With B3LYP-D4/C-PCM, we obtain for the first transition state in the aqueous oxidation of the Si-C bond of Si(OH)2F-CH2SiH3 (a cluster model of SiC or SiCO) by H2O2 (3 further explicit waters, etchant at 1 mol/L, multistep oxidation; at this point: Si-O forms and H transfer) an interatomic distance r(Si-C) for the bond to the departing group of 1.864 Å, an imaginary frequency (absolute value) of 419 cm⁻¹, a silicon–oxygen separation along the forming bond of 1.947 Å and a ∠(incoming group···central atom–leaving group) of 86 deg.